DFT results

compound	symmetry	functional	volume [Å³/atom]
tetragonal La₂MnN₂	I4/mmm	DFT-r2SCAN	18
trigonal CuTiSbS₄	P3m1	r2SCAN+rVV10	20
triclinic Cu₂VS₂	P1	r2SCAN+rVV10	15
tetragonal LaMnHfO₅	P4/nmm	r2SCAN+U	15
monoclinic AgTiVO₅	P2₁/c	r2SCAN+rVV10	13
monoclinic Ti₂O₃(SO₄)	C2/m	r2SCAN+rVV10	12
tetragonal CuW₂O₆	P4mm	DFT-r2SCAN	14
monoclinic NiGa₂Sb₃	P2₁/m	r2SCAN+rVV10	23
monoclinic YSbSe₄	P2₁/m	r2SCAN+rVV10	28
TiReO4	Cmmm	DFT-r2SCAN	11
monoclinic AsTeO₄Br	P2₁	r2SCAN+rVV10	17
orthorhombic copper(III) oxide (Cu₂O₃)	Fdd2	DFT-r2SCAN	10